DFT results

## Co solute at the Σ5(210)[001] STGB in fcc Ir, A = 0.83 nm² per solute
r2SCAN results
remark: not checked against measurements; the fracture surfaces are metastable
E_seg^FS (substitutional site in bulk Ir → most stable site on either fracture surface, negative = bound): -0.83 eV